Simulation summary

Compound & Symmetry & Case & Method & Remark & Result \\
\hline
Ba2AgReO6 & No. 225 & - & r²SCAN & - & formation enthalpy -2.19 eV atom⁻¹ \\
KSr15Ir8Ta8O48 & P1 & - & r²SCAN & - & crystallographic density D_x 8.41 g/cc; E_hull (compound itself excluded from the hull) 11 meV/atom; E_coh 6.20 eV atom⁻¹; DOS at E_F 0.24 per eV per atom \\
TaMn7Si8 & R3 & (01-12) surface & r²SCAN & on the Mn2Si side of (01−12), N next to Mn, H to Si & r2SCAN dissociative adsorption energy of NH3 (adjacent fragments) -0.43 eV \\
Ta3Au2 & No. 139 & - & optB86b-vdW & - & crystallographic density D_x 17.77 g/cc; E_hull (compound itself excluded from the hull) -54 meV/atom; DOS at E_F 0.67 per eV per atom \\
Ac3Pd12ThS16 (211) & No. 202 & - & RPBE & - & E_ads(O) from RPBE 0.60 eV; RPBE adsorption energy of CO -0.82 eV; RPBE adsorption energy difference ΔE_O − ΔE_CO 1.42 eV \\
Ca2Mg2ThGe3O12 & I41/acd & O vacancy & the study of a defect (r²SCAN, against HSE06's band edges) & - & energy of formation of the defect with the Fermi energy at the gap centre, in the growth limit that favours it 1.18 eV \\
TlBaHfTaO6 & No. 216 & - & r²SCAN & - & formation enthalpy -3.05 eV atom⁻¹ \\
bismuth(III) oxide (Bi2O3) & No. 56 & - & the study of doping limits (r²SCAN, against HSE06's band edges) & - & E_CBM − E_pin for n-type doping 0.51 eV; E_F − E_V at the p-type doping limit 1.18 eV \\